Compound	Case	Theory	Remark	Lower end of the range for log10 of the nitrided Si over SiO2 uptake rate ratio at 150 °C	Lower end of the range for log10 of the nitrided Si over SiO2 uptake rate ratio at 250 °C	Lower end of the range for log10 of the nitrided Si over SiO2 uptake rate ratio at 350 °C	Upper limit on the log10 ratio of the uptake rate on nitrided Si to that on SiO2 at 150 °C	Upper limit on the log10 ratio of the uptake rate on nitrided Si to that on SiO2 at 250 °C	Upper limit on the log10 ratio of the uptake rate on nitrided Si to that on SiO2 at 350 °C
Si(100)-(2×1), with one NH2 and one H on each dimer, and every NH2 on the same side of the row versus amorphous SiO2 with 4.1 OH per nm²	initial uptake of RuO4 with no inhibitor, p_precursor = 10 Pa	transition-state theory on optB88-vdW//r2SCAN+rVV10 (no better than guessing on published processes)	r2SCAN+rVV10 missed its lab check on sticking probabilities; first steps on ideal surfaces, not a film's selectivity; one patch of a glass that a learned potential made; the limits are for a further step that takes 1 s or no time; the slab has a lower form; this approach missed its lab check on selectivity	10.1	9.0	8.2	22.2	21.1	20.3